| crystal | system | method | remark | Hf 4f7/2 binding energy (referenced to the vacuum level of the adsorbate-free surface, calibrated to one measured line) [eV] |
|---|---|---|---|---|
| (001) facet of monoclinic-phase HfO2, fluorinated to 7.6 bridging F per nm² | surface Hf atom (bonded to 4 O and 2 F, and to F of the adsorbate; 1.5 Å below the adsorbate-free surface's top heavy atom) beside reacted NF3 (split into NO (with O from the slab, with no bond to the surface) and 3 × F (on Hf)), coverage 0.95 per nm² | PBEsol ΔSCF on r2SCAN+rVV10 geometries | its lab check passed, but had no case like this; one of several forms of this termination; the surface is metastable, as it has a lower form; its calibration, in a metal, may not carry over; other products may be lower; less sure for a transition metal in a compound | 23.10 |